GGA-PBEsol gives monoclinic Pd<sub>2</sub>Cl<sub>5</sub>F<sub>3</sub> in Cm (-3.6% (001) biaxial strain, out-of-plane dimension fixed) an energy relative to the unstrained cell of 16.44 meV/atom and a mean in-plane stress, positive in tension of -4.383 GPa.
HSE gives tetragonal Mg<sub>2</sub>YSnN in P4/mmm a density of states within about 0.2 eV of the Fermi level of 0.061 states/eV per atom.
GGA-PBEsol predicts that cubic NaSrP in F-43m has a lowest optical phonon at the zone centre (negative if imaginary) of 164.9 cm⁻¹, a mean electronic relative permittivity of 6.103, a mean lattice thermal conductivity at 300 K of 5.095 W/(m K), a mean lattice thermal conductivity at 300 K with a single isotope of each element of 5.104 W/(m K), a long-wavelength refractive index (mean over directions) of 2.470 and a birefringence (extraordinary less ordinary index) of 0.000.
GGA-PBEsol predicts that Heusler ScCo<sub>2</sub>Sn (under 10 GPa) (remark: without LO-TO splitting) has a highest zone-center phonon of 291 cm-1.
BEEF-vdW predicts that tetragonal Ta<sub>2</sub>Ag in I4/mmm has a density of states within about 0.2 eV of the Fermi level of 0.636 states/eV per atom and a mean Fermi velocity of 5.269 10⁵ m/s.
HSE gives rhombohedral SrSnF<sub>6</sub> in R-3 an electron effective mass of 0.67 m_e.
GGA-PBEsol predicts that monoclinic ZrNbAl<sub>6</sub> in C2/m has a volume of 16.4 Å³/atom.
GGA-PBEsol predicts that tetragonal Ag<sub>2</sub>Zn in I4/mmm ((100) plane strained biaxially by +1.2%) has a lowest optical phonon at the zone centre (negative if imaginary) of 87.86 cm⁻¹.
HSE03 gives trigonal RuCuAl<sub>4</sub> in P3m1 a density of states within about 0.2 eV of the Fermi level of 0.479 states/eV per atom.
r²SCAN+D3(BJ)-ATM gives orthorhombic ZrTi<sub>2</sub>O in Imma (remark: doubtful: the cells may differ in a second way, such as a distortion that only some of them made, so their differences needn't come from the stated change) a formation energy of -1.58 eV/atom.
rVV10 gives In2BiSbS2 in Cm (-3% uniaxial strain along [010]) (remark: without LO-TO splitting) a highest zone-center phonon of 254 cm-1.
HISS+SOC gives monoclinic Cd<sub>3</sub>InGa<sub>2</sub>Sb<sub>3</sub>S<sub>3</sub> in Cm a calculated band gap of 0.77 eV.
PET-OMAD-S (machine-learned potential) predicts that ScPdAs in F-43m has a longitudinal speed of sound in a polycrystal of 5.017 km/s, a transverse speed of sound in a polycrystal of 2.425 km/s and an elastic Debye temperature of 306.6 K.
DFT-LDA predicts that trigonal Ti<sub>2</sub>Nb<sub>4</sub>C<sub>3</sub> in P-3m1 has a volume of 13.1 Å³/atom.
DFT-LDA gives orthorhombic ScNbB<sub>2</sub> in Amm2 a volume of 11.8 Å³/atom.
MS0 predicts that rhombohedral Pb<sub>2</sub>SSe in R-3m has a volume of 27.8 Å³/atom.